Calculated properties

At the r2SCAN level, WO3 (P4/nmm) shows a magnetic moment of 0.0 μ_B/atom.

According to r2SCAN, PtBe (Pm-3m) has a magnetic moment of 0.0 μ_B/atom.

At the r2SCAN level, Yb₂La₂Sb₃ (I4̄) (remark: the magnetic order is undecided) shows a magnetic moment of 0.0 μ_B/atom.

According to r2SCAN+rVV10, HgBi₂PbTe₄ (R3̄m) has a magnetic moment of 0.0 μ_B/atom.

At the r2SCAN+rVV10 level, CdSbS₂Br (C2/m) shows a magnetic moment of 0.0 μ_B/atom.

According to r2SCAN, Ni₂BaRaO₆ (P6̄m2) has a magnetic moment of 0.0 μ_B/atom.

According to r2SCAN, Heusler PbPd₂Dy (remark: 4f moments left out) has a magnetic moment of 0.0 μ_B/atom.

At the r2SCAN level, Y₂La₃Si₃ (P6₃/mcm) shows a magnetic moment of 0.3 μ_B/atom.

At the r2SCAN level, URe3C (Pm-3m) shows a magnetic moment of 0.0 μ_B/atom.

According to r2SCAN, LiIr(SO4)2 (C2/m) has a magnetic moment of 0.0 μ_B/atom.

At the r2SCAN level, ZnRu₂Zr (Fm3̄m) shows a magnetic moment of 0.0 μ_B/atom.

According to PBEsol, Nb₂LaRbO₇ (Ima2) has a magnetic moment of 0.0 μ_B/atom.

According to rev-vdW-DF2, IrBr₂F₂ (Cmmm) has a magnetic moment of 0.0 μ_B/atom.

According to r2SCAN, Ca3CdAl6O12 (R3m) has a magnetic moment of 0.0 μ_B/atom.

According to r2SCAN, Pd₃Ac (Pm3̄m) has a magnetic moment of 0.0 μ_B/atom.

At the r2SCAN level, PaAs₂ (P4/nmm) shows a magnetic moment of 0.0 μ_B/atom.